DFT results

HfNb<sub>3</sub>C<sub>4</sub> in P-43m, cubic / PET-OMAD-S (machine-learned potential) / E<sub>form</sub> -0.1 eV/atom
Hf<sub>2</sub>Zr<sub>2</sub>NbO<sub>10</sub> in R-3m, rhombohedral / AM05 (remark: doubtful: it includes the strain energy of another functional's geometry) / E<sub>form</sub> -3.3 eV/atom
Sn2SSe3 in P3m1 / DFT (PBE) (remark: doubtful: it includes the strain energy of another functional's geometry) / E<sub>form</sub> 0.0 eV/atom
MgAu<sub>4</sub>Sn in F-43m, cubic / MACE-MPA-0 (machine-learned potential) / E<sub>form</sub> -0.2 eV/atom
MgCdSn<sub>2</sub>O<sub>4</sub> in P3m1, trigonal / DFT (PBEsol) / E<sub>form</sub> -1.3 eV/atom
ordered MoS<sub>0.75</sub>Se<sub>1.25</sub> in P3m1, trigonal, P3m1 ordered phase, 30% dissimilar pairs / PET-MAD-S 1.6+D3(BJ) (machine-learned potential) / E<sub>form</sub> -0.9 eV/atom
ScBN<sub>2</sub> in Cm, monoclinic / DFT-LDA / E<sub>form</sub> -1.3 eV/atom
Pb<sub>2</sub>TiHfO<sub>6</sub> in Pmm2, orthorhombic / DFT-LDA / E<sub>form</sub> -2.7 eV/atom